uncovered (0001) face of ruthenium, N atom (in N2; bonded to N) of reacted N2O (split into N2 (on Ru) and O (on Ru)), coverage 0.99 per nm² / PBEsol ΔSCF on r2SCAN+rVV10 geometries (remark: not checked against measurements; other products may be lower) / core-level N 1s binding-energy shift (relative to N bonded to N and O in gaseous N2O, after adding the adsorbate-free surface's work function): -8.53 eV
W [Im-3m], [001]-oriented step edge on the (110) face, unreconstructed, one layer high, from the vicinal (320) surface with terraces 11.2 Å wide / r2SCAN+rVV10 on rescaled PBEsol geometries (remark: this method missed its lab check) / ledge formation energy per edge repeat unit: 1018 meV / step formation energy β per unit length: 321.2 meV/Å